DFT results

TaNbGa6 (C2/m), (010) surface, 3.8 Å film
functional: PET-MAD-S 1.6 (machine-learned potential)
surface energy per unit area: 1.63 J m-2

TiGeSb (P4/nmm), (100) surface, 3.7 Å film
functional: DFT (PBEsol)
surface energy per unit area: 1.30 J m-2

monoclinic magnesium metavanadate(1 1 0) surface (No. 12), 6.5 Å slab
functional: DFT (LDA)
remark: doubtful: it includes the strain energy of another functional's geometry
surface energy per unit area: 0.69 J m-2

monoclinic TaNbAsP(0 1 0) surface (No. 7), 14.3 Å slab
functional: RPBE
remark: doubtful: it includes the strain energy of another functional's geometry
surface energy per unit area: 1.74 J m-2

zincblende niobium nitride(1 1 0) surface, 6.7 Å slab
functional: DFT (r2SCAN)
surface energy per unit area: 0.74 J m-2

rhombohedral GST124(0001) surface (No. 166), 12.9 Å slab
functional: DFT (PBEsol)
surface energy per unit area: 0.39 J m-2

orthorhombic CoNiGe$_{2}$(0 1 0) surface (No. 26), 17.6 Å slab
functional: DFT (LDA)
remark: doubtful: it includes the strain energy of another functional's geometry
surface energy per unit area: 2.23 J m-2

tetragonal K$_{2}$HgO$_{2}$(1 0 0) surface (No. 139), 5.8 Å slab
functional: DFT (PBEsol)
surface energy per unit area: 0.50 J m-2